DFT results

[r²SCAN] Fe3Co2Ir3 (space group #123), (101) facet: work function Φ = 4.33 eV
[r²SCAN] Ir2InP (space group #59), (101) facet: work function Φ = 4.67 eV
[r²SCAN] LiLa2Mg3 (space group #166), (02-21) facet: work function Φ = 3.12 eV
[PBEsol] YBeSi (space group #194), (10-14) facet: work function Φ = 3.83 eV
[r²SCAN] Ca3NdCu2Al2O10 (space group #4), (10-1) facet: work function Φ = 4.59 eV
[r²SCAN] MnP-type cobalt arsenide, (101) facet: work function Φ = 5.13 eV
[r²SCAN] HfTi2Nb4Mo (space group #166), (11-20) facet: work function Φ = 4.47 eV
[r²SCAN] Rb3Te (space group Pnma), (121) surface: work function Φ = 1.93 eV
[r²SCAN] Y2InSi2 (space group #127), (201) facet: work function Φ = 3.83 eV
[r²SCAN] Ta5W4B2 (space group #59), (111) facet: work function Φ = 4.73 eV
[PBEsol] Ti2VMo2C4 (space group #164), (10-12) facet: work function Φ = 3.86 eV
[r²SCAN] orthorhombic VIr, (201) facet: work function Φ = 4.62 eV
[r²SCAN] Mo2Ir3B5 (space group #44), (010) facet: work function Φ = 4.90 eV
[r²SCAN] AlTi4N3 MAX phase, (10-12) facet: work function Φ = 3.34 eV
[r2SCAN+rVV10] AcIn3 (space group P63/mmc), (30-31) surface: work function Φ = 3.49 eV
[r2SCAN+rVV10] NdBiBr (space group #129), (111) facet: work function Φ = 3.42 eV
[r²SCAN] CaLa2Si2S2 (space group R-3m), (10-14) surface: work function Φ = 3.26 eV
[r²SCAN] LaCu2Ga8 (space group I4/mmm), (101) surface: work function Φ = 3.75 eV
[r2SCAN+rVV10] Tm3As2S3 (space group I4/mmm), (110) surface: work function Φ = 3.40 eV
[r²SCAN] MgCu2Sn (space group #194), (10-11) facet: work function Φ = 4.07 eV
[r²SCAN] TiMnFeSi (space group #216), (210) facet: work function Φ = 4.06 eV
[r²SCAN] CoNiGe4 (space group #123), (101) facet, NM calculation: work function Φ = 4.66 eV
[r²SCAN] CaAl3 (space group #194), (11-24) facet: work function Φ = 3.58 eV
[r²SCAN] O3-NaTiO2 (space group #166), (10-17) facet: work function Φ = 2.37 eV